Simulation summary

We ran HISS on a (010) film of Ag5Sn (slab thickness ca. 9 Å, Miller indices {110} in the underlying cubic lattice, In substitution at the outermost Ag positions) (remark: doubtful) and found that its average DOS within approximately ±0.2 eV of the Fermi level is 0.262 states/eV per atom.
When Ti2WRu [P4/mmm] is calculated with HSE06, the average DOS within approximately ±0.2 eV of the Fermi level is 0.645 states/eV per atom and the avg. Fermi velocity vF is 6.001 10⁵ m/s.
When the RuRh2 (001) surface [#139] (17.0 Å slab) is calculated with PBEsol, the average DOS within approximately ±0.2 eV of the Fermi level is 1.091 states/eV per atom.
We ran HISS on BaZn [P63/mmc] and found that its average DOS within approximately ±0.2 eV of the Fermi level is 0.653 states/eV per atom.
We ran LDA on the VAu3 (100) surface [#129] (7.8 Å slab) and found that its average DOS within approximately ±0.2 eV of the Fermi level is 0.562 states/eV per atom.
When the (110) surface of Li2CdSb [Fm-3m] (4.7 Å film) is calculated with PBEsol, the average DOS within approximately ±0.2 eV of the Fermi level is 0.378 states/eV per atom.
We ran PBEsol on the Ag3Zn3Al2 (010) surface [#12] (9.1 Å slab) and found that its average DOS within approximately ±0.2 eV of the Fermi level is 0.358 states/eV per atom.
When the MgY4Te5 (001) surface [#87] (9.1 Å slab) is calculated with PBEsol, the average DOS within approximately ±0.2 eV of the Fermi level is 0.597 states/eV per atom.
When the Y3ZnGa2 (10-10) surface [#164] (4.3 Å slab) is calculated with r²SCAN (remark: doubtful), the average DOS within approximately ±0.2 eV of the Fermi level is 0.731 states/eV per atom.
When the (100) surface of SrPdCuGe2 [I-4m2] (6.5 Å film) is calculated with r²SCAN, the average DOS within approximately ±0.2 eV of the Fermi level is 0.602 states/eV per atom.
When the YHg3 (10-10) surface [#194] (11.3 Å slab) is calculated with r²SCAN, the average DOS within approximately ±0.2 eV of the Fermi level is 0.642 states/eV per atom.
When the ScZrRuGa (110) surface [#99] (4.6 Å slab) is calculated with PBEsol (remark: doubtful), the average DOS within approximately ±0.2 eV of the Fermi level is 0.916 states/eV per atom.
We ran r²SCAN on Ho2SbO2 [#139] and found that its average DOS within approximately ±0.2 eV of the Fermi level is 1.807 states/eV per atom, its spin polarisation in the vicinity of the Fermi level is -93.45 % and its maximum spin magnetic moment on a single atom is 3.804 μ_B.
When the Ti3VC2Sb2 (11-20) surface [#156] (8.0 Å slab) is calculated with PBEsol, the average DOS within approximately ±0.2 eV of the Fermi level is 0.567 states/eV per atom.
When the (10-10) surface of Hf2Si [P-62m] (6.3 Å film) is calculated with vdW-DF2, the average DOS within approximately ±0.2 eV of the Fermi level is 1.363 states/eV per atom.
When the (11-20) surface of La2Rh [R-3m] (4.2 Å film) is calculated with optPBE-vdW, the average DOS within approximately ±0.2 eV of the Fermi level is 1.645 states/eV per atom.
We ran HSE06 on the (100) surface of IrPdZnSn [I-4m2] (6.2 Å film) and found that its average DOS within approximately ±0.2 eV of the Fermi level is 0.337 states/eV per atom.
We ran vdW-DF-cx on the Ir5Pt (100) surface [#65] (5.8 Å slab) and found that its average DOS within approximately ±0.2 eV of the Fermi level is 1.373 states/eV per atom.
We ran HSE06 on the La3FeGa3Ge2 (10-10) surface [#189] (6.2 Å slab) and found that its average DOS within approximately ±0.2 eV of the Fermi level is 0.576 states/eV per atom.
We ran mBEEF on the ZrMoSi (010) surface [#62] (5.2 Å slab) and found that its average DOS within approximately ±0.2 eV of the Fermi level is 0.924 states/eV per atom.
When the (110) surface of SrRh2SiGe [P4/nmm] (8.5 Å film) is calculated with r²SCAN, the average DOS within approximately ±0.2 eV of the Fermi level is 0.465 states/eV per atom.
When the (11-20) surface of Mg2Pd4AuBi [R-3m] (6.8 Å film) is calculated with HSE12s, the average DOS within approximately ±0.2 eV of the Fermi level is 0.484 states/eV per atom.
We ran PBEsol on the SrRh2Ga2 (100) surface [#129] (6.5 Å slab) and found that its average DOS within approximately ±0.2 eV of the Fermi level is 0.469 states/eV per atom.
We ran HSEsol on the (100) surface of BaMg2PtAu [I4mm] (8.7 Å film) and found that its average DOS within approximately ±0.2 eV of the Fermi level is 0.347 states/eV per atom.